Simulation summary

GeP₄S₇ (P3̄m1) by HSE06+D3 -> net spin moment 0.00 μ_B/atom
La-Mg-Ga compound LaMg₃Ga₂ (P6/mmm), (101̄1) slab by r²SCAN -> work function 3.81 eV
Nb3Ir (Pm-3n) by r²SCAN -> r2SCAN resistivity of a square wire of width 8 nm at 300 K 43.1 μΩ·cm
iron cobalt germanide Fe₃Co₄Ge₂ (P3̄m1), (011̄3) slab by r²SCAN -> surface formation energy 1.97 J/m^2